Simulation summary

When Ba₂SrTi₃O₉ (#99) (+2.4% biaxial strain in the (001) plane, other dimensions held) is calculated with PBEsol, the average nearest-neighbor distance is 2.103 Å, the minimum distance from Ti to its nearest neighbors is 1.813 Å and the longest Ti–neighbour distance in the first coordination sphere is 2.217 Å.
We ran PBEsol on Ba₂SrSn₃O₉ (#65) (on the lattice of Ba2SrTi3O9) and found that its average nearest-neighbor distance is 2.130 Å and its average Sn-site bond length (6 nearest neighbors) is 1.974 Å.
When Zn₄GeSiO₈ (#82) (+3.6% shear strain between [001] and [100]) is calculated with PBEsol, the average nearest-neighbor distance is 1.777 Å, the minimum distance from Zn to its nearest neighbors is 1.947 Å and the longest Zn–neighbour distance in the first coordination sphere is 1.987 Å.
We ran PBEsol on a sheet of MoS2 (+0.5% biaxial strain in its plane) and found that its average nearest-neighbor distance is 2.399 Å, its vertical distance between the top and bottom atoms is 3.444 Å, its minimum distance from S to its nearest neighbors is 2.371 Å and its longest S–neighbour distance in the first coordination sphere is 2.493 Å.
When MoZr₄N₅ (#12) (on the lattice of HfZr4N5) is calculated with r²SCAN, the average nearest-neighbor distance is 2.269 Å and the average Mo-site bond length (6 nearest neighbors) is 2.284 Å.
We ran PBE on CaAgP (#189) (+1.5% uniaxial strain along [0001], other dimensions held) and found that its average nearest-neighbor distance is 2.772 Å, its minimum distance from P to its nearest neighbors is 2.689 Å and its longest P–neighbour distance in the first coordination sphere is 3.017 Å.
When BaB₂SnO₆ (#148) (on the lattice of BaB2TiO6) is calculated with PBEsol, the average nearest-neighbor distance is 1.563 Å and the average Sn-site bond length (6 nearest neighbors) is 2.024 Å.
We ran PBE on PtNiGeSi (#6) (+2% biaxial strain in the (010) plane, other dimensions held) and found that its average nearest-neighbor distance is 2.398 Å, its minimum distance from Ni to its nearest neighbors is 2.306 Å and its longest Ni–neighbour distance in the first coordination sphere is 2.963 Å.
We ran PBE+D3(BJ) on WMoP₂Br₂ (#187) (on the lattice of WMoP2I2) and found that its average nearest-neighbor distance is 2.553 Å and its average Br-site bond length (3 nearest neighbors) is 2.659 Å.
When Nb₂SSe₂Te (#156) (on the lattice of Mo2SSe2Te) is calculated with PBE+D3(BJ), the average nearest-neighbor distance is 2.561 Å and the average Nb-site bond length (6 nearest neighbors) is 2.593 Å.
When double perovskite MgPb₂TeO₆ (#225) (+1.5% biaxial strain in the (001) plane, other dimensions held) is calculated with r²SCAN, the average nearest-neighbor distance is 2.127 Å, the minimum distance from Te to its nearest neighbors is 1.924 Å and the longest Te–neighbour distance in the first coordination sphere is 1.934 Å.
When a nanosheet of CdSiSeTe₂ (+0.5% uniaxial strain in its plane, at right angles to a shortest lattice vector) is calculated with PBE, the average nearest-neighbor distance is 2.779 Å, the vertical distance between the top and bottom atoms is 6.862 Å, the minimum distance from Cd to its nearest neighbors is 2.916 Å, the longest Cd–neighbour distance in the first coordination sphere is 2.925 Å and the in-plane transverse strain is -0.384 %.